First-principles data

Crystal; Space group; Case; Method; Remark; Result
LaPdAs; #194; -; r2SCAN+rVV10; -; magnetization M 0.0 μB/atom
Na₃RhF₆; #14; -; r²SCAN; -; V/N 12 Å³/atom
TbPdGa₂; #63; -; r²SCAN; -; "ρ_calc 9.16 g/cm³; energy relative to competing phases -19 meV/atom; total density of states (TDOS) at EF 0.40 per eV per atom"
Rh₆SiAsP; #107; (001)-oriented surface; PET-MAD, on structures that it relaxed and DFT didn't; on the second side of (001), nearest to Rh; "energy barrier for dissociating gaseous N₂ on the surface from a machine learning force field (MLFF), with structures optimised by the same model 2.60 eV; energy barrier for N₂(ads) dissociation from a machine learning force field (MLFF), with structures optimised by the same model 3.33 eV; energy of the N₂ dissociation transition state, optimised and evaluated with a machine-learned interatomic potential 2.60 eV; dissociative adsorption energy of N₂ with fragments on neighboring sites, relaxed and evaluated with a machine-learned potential 2.15 eV"